DFT results

When Ni8CrRh15O32 [Cm] is calculated with r2SCAN+U (remark: the magnetic order is undecided), the largest atomic moment is 2.44 μB, the magnetisation is 0.02 T and the lead of parallel spins over the best other order is -6 meV per magnetic atom.
When Sc10Ga3Sb3 [P-62m] is calculated with r²SCAN (remark: the magnetic order is undecided), the largest atomic moment is 0.09 μB, the magnetisation is 0.03 T, the size of the spin polarisation at Fermi level is 9 % and the lead of parallel spins over the best other order is 1 meV per magnetic atom.
We ran r2SCAN+U on GdY3Fe4O12 [Pm] (remark: the magnetic order is undecided) and found that its largest atomic moment is 6.85 μB, its magnetisation is 0.36 T and its lead of parallel spins over the best other order is -168 meV per magnetic atom.
When Mg7TcBe8Si16P32 [P1] is calculated with r²SCAN, the largest atomic moment is 0.32 μB, the magnetisation is 0.00 T and the lead of parallel spins over the best other order is -2 meV per magnetic atom.
We ran r2SCAN+rVV10 on MnMo2Se4 [C2/m] and found that its largest atomic moment is 4.22 μB, its magnetisation is 0.00 T and its lead of parallel spins over the best other order is -46 meV per magnetic atom.
When LiGd2S3 [C2/c] is calculated with r2SCAN+rVV10, the largest atomic moment is 7.06 μB, the magnetisation is 0.00 T, the size of the spin polarisation at Fermi level is 0.00 % and the lead of parallel spins over the best other order is -15 meV per magnetic atom.
We ran r2SCAN+rVV10 on RhRu11O48 [C2] (remark: the magnetic order is undecided) and found that its largest atomic moment is 0.28 μB, its magnetisation is 0.01 T and its lead of parallel spins over the best other order is 0.0 meV per magnetic atom.
When Fe13Co3 [P4/mmm] is calculated with r²SCAN, the largest atomic moment is 2.84 μB, the magnetisation is 2.52 T, the size of the spin polarisation at Fermi level is 47 % and the lead of parallel spins over the best other order is 195 meV per magnetic atom.